Computed values

When Mn4GeS8 in #216 is calculated with SevenNet-0 (machine-learned potential), the bulk modulus K is 50 GPa. We ran HSE on a (100) film of Co2PtNi3Al6 (about 12 Å thick ({102} on the underlying tetragonal axes)) (remark: doubtful) and found that its E_vac − EF is 4.72 eV.